First-principles data

Ta₂NbAl₉ (space group C2/m); MACE-MPA-0 (machine-learned potential) (remark: without LO-TO splitting); ω_max(Γ) 380 1/cm
CsSr2AsI2 (space group P-6m2); PET-MAD-S 1.6 (machine-learned potential) (remark: without LO-TO splitting); ω_max(Γ) 166 1/cm
Ag₆InSn (space group P4/mmm); PET-OMat-S (machine-learned potential) (remark: without LO-TO splitting); ω_max(Γ) 136 1/cm
MoReS₄, 2D sheet, both in-plane lattice constants changed by -0.8%; CHGNet 0.3.0 (machine-learned potential) (remark: without LO-TO splitting); ω_max(Γ) 401 1/cm
SnCuO₂ (space group P4mm); LDA (remark: without LO-TO splitting); ω_max(Γ) 578 1/cm
ordered AlP₀.₅Sb₀.₅ (space group R3m), external pressure of 2 GPa; r²SCAN (remark: without LO-TO splitting); ω_max(Γ) 433 1/cm
ordered CdS₀.₅Se₀.₅ (space group R3m); Stillinger-Weber (force field) (remark: without LO-TO splitting); ω_max(Γ) 363 1/cm
CoPd₂Ni (space group Cmmm); EAM (force field) (remark: without LO-TO splitting); ω_max(Γ) 261 1/cm